Calculated properties

| compound | case | method | remark | result |
|---|---|---|---|---|
| atomic H adsorbed on bare CoSi2(111), ending in a Si-Co-Si trilayer | 0.91 adsorbates per nm² | RPBE | - | shortest bond length between an H atom of the adsorbate and an Co atom of the surface 1.62 Å |
| H2 on an otherwise clean Co(0001) surface | adsorbed without dissociation, 1.19/nm² | vdW-DF2 | partly dissociated, with a bond stretched by over 18%; at best metastable, as a reacted form is lower in r2SCAN+rVV10 | shortest bond length between an H atom of the adsorbate and an Co atom of the surface 1.79 Å |
| adsorbed H atom on CoSi(100) with mixed Co–Si termination | - | rev-vdW-DF2 | - | closest H(ads)–Co(surf) contact 1.64 Å; closest H(ads)–Si(surf) contact 1.73 Å |